1. MgHg3S2Se2 [Fmm2, No. 42]: hybrid DFT (HSE06) calculated smallest direct gap 0.996 eV